Computed values

crystal & space group & method & remark & energy of mixing ΔE$_{mix}$ (reference states: SnHgS$_2$ and SnPbS$_2$, both in space group P$\bar{3}$m1) [meV per atom] \\
\hline
Sn3HgPb2S6 & P-31m & HISS+SOC & doubtful: the cell and its end members may not have kept one structure & 67.59 \\